DFT results

r2SCAN+U+rVV10 run on Cu2O3 (Fdd2) finished: magnetic moment = 0.00 μB/atom
r²SCAN run on NaO8P2Sb (C2/m) finished: magnetic moment = 0.00 μB/atom
r²SCAN run on AlMoS3 (R-3) finished: magnetic moment = 0.00 μB/atom
r2SCANh run on B7BrCu16In8PbSe31 (P1) finished: magnetic moment = 0.00 μB/atom
HSE06 run on Al2GaInO6 (C2/c) finished: magnetic moment = 0.00 μB/atom
r²SCAN run on AlRu4SiTi2 (P4/mmm) finished: magnetic moment = 0.00 μB/atom
r²SCAN run on Ga2NTi2 (P-3m1) finished: magnetic moment = 0.00 μB/atom
r2SCAN+rVV10 run on MgHgTe2 (P3m1) finished: magnetic moment = 0.00 μB/atom
r²SCAN run on Ge2S3Se4Zn3 (C2221) finished: magnetic moment = 0.00 μB/atom
r²SCAN run on L12 AlHf3 finished: magnetic moment = 0.00 μB/atom
r2SCAN+D4 run on C2Hf3Te2 (R-3m) finished: magnetic moment = 0.00 μB/atom
r²SCAN run on Os5Cu2Zn2H (P-3m1) finished: magnetic moment = 0.00 μB/atom
r²SCAN run on AgSe2Y (P-421m) finished: magnetic moment = 0.00 μB/atom
r²SCAN run on LiB6 (Pm-3m) finished: magnetic moment = 0.00 μB/atom
HSEsol run on Ba4SbI5 (C2/m) finished: magnetic moment = 0.00 μB/atom
HSE06 run on ordered Na3Sb0.5P0.5 (I41/amd) finished: magnetic moment = 0.00 μB/atom
r2SCAN+U+rVV10 run on CuN4Na3O12 (R-3) finished: magnetic moment = 0.00 μB/atom
r²SCAN run on CaNa3O24Si8Ti4 (P2) finished: magnetic moment = 0.00 μB/atom
HSEsol run on Ag8In8SbTe7S7I (P1) finished: magnetic moment = 0.00 μB/atom
r²SCAN run on Co2HfSi (Fm-3m) finished: magnetic moment = 0.50 μB/atom
r²SCAN run on Ni5O12Ta3 (R-3) (remark: the magnetic order is undecided) finished: magnetic moment = 0.45 μB/atom
r²SCAN run on W4CuSi7 (P4mm) finished: magnetic moment = 0.00 μB/atom
PBEsol run on AlBiO6PbTi (P4/m) finished: magnetic moment = 0.00 μB/atom
r2SCAN+U run on MoO5P (P4/n) (remark: the magnetic order is undecided) finished: magnetic moment = 0.14 μB/atom